Calculated properties

Crystal & Symmetry & Case & Functional & Remark & Result \\
\hline
4H-SiC & P63mc & O on C's site next to a vacancy of C, 4H polytype, charge -1, spin 1/2, on the hexagonal site of C and the quasi-cubic site of C, about Cs symmetry, nucleus: Si with 3 C at 1.90 to 1.97 Å and 1 Si at 2.42 Å, 2.42 Å from the atom with the most spin, mean of 2 alike & PBEsol on HSE06 geometries & the isotropic part lacks core polarization & ²⁹Si Fermi contact term -75.5 MHz; axial spin-dipolar term b of the ²⁹Si A-tensor (A∥ = a$_{iso}$ + 2b) -8.03 MHz \\
SiH$_2$I(a) → SiH$_2$(a) + I(a) on the (110) face of CsCl-prototype RuSi terminated by both Ru and Si & - & - & harmonic transition-state theory on optB88-vdW//rev-vdW-DF2 & the same calculation in rev-vdW-DF2 missed its lab check on barriers; no saddle was found on the path & log10(k$_1$/s⁻¹), forward step, T = 200 °C 11.5; log10(k$_1$/s⁻¹), forward step, T = 300 °C 11.8; log10(k$_1$/s⁻¹), forward step, T = 400 °C 12.1; log10 of the reverse rate coefficient in s⁻¹ per surface site at 300 °C, for unit coverages of the reacting species 11.2 \\